When B on Si's site next to C on Si's site in β-Si3N4 [P63/m] (charge +1, spin 1, about Cs symmetry, nucleus: N with 1 B at 1.61 Å and 1 Si at 1.81 Å, with the most spin) is calculated with r2SCAN on HSE06 geometries (remark: in a test radical the isotropic part was over 25% off the all-electron value), the ¹⁴N isotropic hyperfine coupling constant is 47.0 MHz and the axial part b of the ¹⁴N hyperfine interaction (A∥ = a$_{iso}$ + 2b) is -19.3 MHz.

We ran HSE06 on a vacancy of Ga next to interstitial H in wurtzite GaN [P63mc] (charge 0, spin 1, about Cs symmetry, nucleus: N with 3 Ga at 1.88 to 1.89 Å, 3.41 Å from the atom with the most spin) and found that its ¹⁴N isotropic hyperfine coupling constant is 8.58 MHz, its axial part b of the ¹⁴N hyperfine interaction (A∥ = a$_{iso}$ + 2b) is 2.87 MHz, its C$_{Q}$(¹⁴N) is -1.00 MHz, its η is 0.04, its Voronoi spin population of the atom is 0.121 electrons and its integrated s spin density inside the atomic PAW sphere is 0.007 electrons.